Q: What does optB88-vdW//rev-vdW-DF2 give for *HCHO → *CH2 + *O on CO*-precovered Rh(111), 9.9 CO* nm⁻² (in-plane cell area 1.01 nm²) (remark: the same calculation in rev-vdW-DF2 missed its lab check on clean surfaces' barriers)?
A: The activation barrier from the adsorbed reactant is 1.55 eV, the reverse activation barrier from the separately adsorbed products is 1.17 eV, the energy of the transition state relative to the gas-phase reactant is 0.69 eV and the energy of the transition state less that on the clean surface, both relative to the gas is 0.72 eV.